Simulation summary

CoCuCrS4 (space group P222) by vdW-DF-C09 → average DOS within approximately ±0.4 eV of the Fermi level 0.595 states/eV per atom, spin polarization ratio near the Fermi energy -33.55 %, largest local spin magnetic moment μ_spin 1.161 μB, energy relative to the composition-weighted average of Cu2CrS4 and Co2CrS4 in their P-42m forms 20.62 meV atom⁻¹